DFT results

| formula | space group | case | theory | remark | result |
|---|---|---|---|---|---|
| FeNi | R-3m | - | DFT (LDA) | - | calculated band gap Eg 0.00 eV |
| CH₄N₂S | P2₁2₁2 | - | HSE06+BSE | - | electron–hole binding energy of the lowest direct excitonic state 2.048 eV; energy of the lowest optically active exciton 3.819 eV; RI at 589 nm (incl. excitons) 1.966 |
| NiPt₂Zr | I4/mmm | - | PET-OMat-S (machine-learned potential) | - | formation energy -0.84 eV atom⁻¹ |
| La₄PtSe₃ | Cmmm | -0.5% uniaxial strain along [010] | DFT-PBEsol | - | electronic density of states near the Fermi level (within about 0.2 eV) 0.666 states/eV per atom; strain energy per atom 0.279 meV/atom; axial stress under uniaxial loading (tensile positive) -0.599 GPa |
| MoNiTi₂ | P4/mmm | - | EAM (force field) | - | elastic constant C44 87.55 GPa; Hill-averaged Poisson ratio 0.312; polycrystalline longitudinal sound velocity 5.720 km s⁻¹; aggregate shear-wave velocity VS 2.990 km s⁻¹; θD from the mean sound velocity 399.5 K |
| SrMgNi4Sn2 | R-3m | - | WC | - | electronic density of states near the Fermi level (within about 0.2 eV) 0.622 states/eV per atom |
| S₈Ta₅ | C2/m | at 4.5 GPa | r2SCAN+D3(BJ) | - | maximum first-shell bond length around sulfur 2.516 Å; ΔV/V0 -4.788 % |
| S₇Se₃Sn₄Zr | P3m1 | - | r2SCAN+rVV10 | - | lattice parameter along the a axis 3.709 Å; lattice parameter c 30.08 Å; ρ 4.759 g/cm3; mean nearest-neighbour distance 2.603 Å |
| NiTa₇ | Im3̄m | +2.25% biaxial strain in the (110) plane, other dimensions held | DFT-PBEsol | - | electronic density of states near the Fermi level (within about 0.2 eV) 1.069 states/eV per atom; strain energy per atom 22.56 meV/atom; mean in-plane stress σ∥ (positive = tensile) 9.002 GPa |
| NaO₂Ta | P6₃/mmc | - | DFT-PBEsol | - | elastic constant C13 58.50 GPa; elastic constant C33 260.5 GPa; elastic constant C44 80.79 GPa; Hill-averaged Poisson ratio 0.220; polycrystalline longitudinal sound velocity 5.926 km s⁻¹; aggregate shear-wave velocity VS 3.549 km s⁻¹ |
| Au₆NbTaZn₄ | P4/mmm | at 15 GPa | DFT (r2SCAN) | - | ΔV/V0 -7.624 % |
| Al₂FeMgRh₄ | P4/mmm | - | DFT-PBEsol | - | aggregate shear-wave velocity VS 3.528 km s⁻¹; θD from the mean sound velocity 492.6 K |
| perovskite F₃KZn | Pm3̄m | +2.4% biaxial strain in the (110) plane, other dimensions held | GW (G0W0 from PBE) | - | calculated direct band gap 8.596 eV |
| Au₃Fe₄Pt₂ | Imm2 | - | DFT-PBEsol | - | mean atomic volume 14.3 Å^3/atom |
| BaCdNaSb | P4/nmm | - | WC | - | electronic density of states near the Fermi level (within about 0.4 eV) 0.451 states/eV per atom |
| La2Rh4CoAs3 | P-4m2 | - | hybrid DFT (HSE06) | - | total magnetic moment per atom 0.22 μ_B/atom |
| Sc4SbTe3 | P2/c | - | hybrid DFT (HSE06) | doubtful: it includes the strain energy of another functional's geometry | formation energy -1.23 eV atom⁻¹ |
| CuRh₈ | I4/mmm | - | SevenNet-l3i5 (machine-learned potential) | - | frequency of the lowest Γ-point optical mode (negative values denote imaginary frequencies) 110.8 1/cm |
| GeRh₄Sc₂Sn | P4/nmm | - | DFT-PBEsol | - | mean atomic volume 15.3 Å^3/atom |
| BaNi₃O₈Ru | R3̄m | - | hybrid DFT (HSE06) | - | highest spin magnetic moment among all atomic sites 2.148 Bohr magnetons |
| Cd5OTe4 | I-4m2 | - | DFT (r2SCAN) | - | electron band mass 0.08 m₀ |
| Mo₃Nb₂Se₁₀ | Cm | -3.6% biaxial strain in the (001) plane | GFN1-xTB (tight binding) | doubtful: it relaxed to a cell whose proportions differ from the given one's by over 8% | mean atomic volume 17.7 Å^3/atom |
| RbS₂Sc | P6₃/mmc | - | DFT (LDA) | - | formation energy -1.91 eV atom⁻¹ |
| BaSrNb4O12 | P2/m | - | DFT (r2SCAN) | - | mean atomic volume 13.6 Å^3/atom |